At the TASK level, ZnHF (space group No. 31) (lattice parameters set to MgHF values) shows a photon energy at which the absorption coefficient reaches 10 μm⁻¹ of 4.497 eV, a reflectance at 589 nm of 8.734 %, an optical constant n at 589 nm of 1.839, an absorption index k at 589 nm of 0.000, an optical constant n at 193 nm of 1.354 and an absorption index k at 193 nm of 0.588.

At the LDA (VWN) level, A15 V3Ga (space group Pm-3n) (remark: doubtful) shows a largest local magnetic moment (spin contribution) of 0.000 μ_B.

According to HSE06, LaFeO3 (lanthanum ferrite) (space group No. 74) has a magnetic moment of 0.00 Bohr magnetons per atom. In the lab, LaFeO3 (orthorhombic perovskite, Pnma) shows a saturation moment per atom of 0.0088 μB (single crystal, in a saturating field, weak ferromagnetic moment of canted antiferromagnet, bulk).

At the HSE06 level, BaZrF6 (barium hexafluorozirconate) (space group No. 225) ((110)-plane biaxial strain: -2.25%, cell clamped out of plane) shows a calculated direct band gap of 9.269 eV, a median photon energy hν for optical transitions of 14.92 eV, a strain energy of 9.556 meV per atom and an average in-plane stress (tensile positive) of -2.521 GPa.

At the MACE-MPA-0 (machine-learned potential) level, Ca2BiTaO6 (space group No. 38) shows an average volume per atom of 22.1 Å3/atom.

According to r²SCAN, Al4NP2As (space group P3m1) (remark: doubtful: the gap is so narrow that the bands may be inverted) has a me* of 0.19 m₀.

At the SevenNet-l3i5 (machine-learned potential) level, SrScIr2Ga2 (space group P-3m1) shows a bulk elastic modulus of 77 GPa.

According to SOGGA, TaMoNiAl (space group No. 216) (uniaxial [001] strain of +1.5%, laterally clamped) has a N(E) within ~0.2 eV of EF of 0.514 states/eV per atom, an avg. Fermi velocity vF of 2.316 10⁵ m/s, a strain energy of 2.684 meV per atom and a uniaxial stress (tension positive) of 4.184 GPa.

According to r²SCAN, Zr2Ta3Cr (space group No. 166) (uniaxial [1-100] strain of +2.4%, laterally clamped) has a N(E) within ~0.2 eV of EF of 1.389 states/eV per atom, a strain energy of 7.625 meV per atom and a uniaxial stress (tension positive) of 5.396 GPa.

According to LDA, UCr2 (space group No. 74) (remark: without LO-TO splitting) has a top zone-centre optical mode of 370 1/cm.

At the r²SCAN level, Sc5Pt4Li (space group No. 123) ((001)-plane biaxial strain: -2.4%, cell clamped out of plane) (remark: doubtful) shows a strain energy of 20.19 meV per atom.

At the r²SCAN level, TaTiW2Mo2 (space group No. 139) shows an enthalpy of formation of -0.12 eV per atom.

At the rev-vdW-DF2 level, VSn3Se8 (space group No. 164) shows a magnetic moment of 0.10 Bohr magnetons per atom.

According to LDA, Ca6CTeCl6 (space group No. 123) has a calculated band gap Eg of 0.00 eV.

At the r²SCAN level, In3Ga2PAs4 (space group No. 8) shows an enthalpy of formation of -0.41 eV per atom.

According to r²SCAN, RbAlSbH (space group No. 186) has a me* of 0.36 m₀.